First-principles data

crystal; symmetry; method; remark; degree of spin polarisation of a current flowing in the best direction [%]; maximal altermagnetic spin-splitting energy [eV]; average altermagnetic spin splitting [eV]
Ni2In-type MnNiGa; -; r2SCAN; not an altermagnet; 0.00; 0.00; 0.000
D03 Fe₃Si; -; r2SCAN; not an altermagnet; 0.00; 0.00; 0.000
Gd₃Ni₇B₂; P6₃/mmc; r2SCAN; not an altermagnet; 0.00; 0.00; 0.000
Gd₅Y₃O₁₂; I2₁2₁2₁; r2SCAN; not an altermagnet; 0.00; 0.00; 0.000
CrTi₂F₉; C2; r²SCAN+U; not an altermagnet; 0.00; 0.00; 0.000
Co₃CdN; Pm3̄m; r2SCAN; not an altermagnet; 0.00; 0.00; 0.000
Mn2TiO4; P4322; r²SCAN+U; not an altermagnet; 0.00; 0.00; 0.000
Fe₂Co₂Ge; R3̄m; r2SCAN; not an altermagnet; 0.00; 0.00; 0.000